Calculated properties

r2SCAN+rVV10 run on C2H8Ag2ClN5O3S2 (P-1) finished: N 2p electron count per atom (filled states) = 3.6, occupied N 2p band center relative to the valence band maximum = -6.68 eV, H 1s electron count per atom (filled states) = 0.5, occupied H 1s band center relative to the valence band maximum = -8.72 eV, S 3p electron count per atom (filled states) = 4.4, occupied S 3p band center relative to the valence band maximum = -2.70 eV
r2SCAN+rVV10 run on C26H34Br2N2 (P-1) finished: Br 4p electron count per atom (filled states) = 5.0, occupied Br 4p band center relative to the valence band maximum = -2.67 eV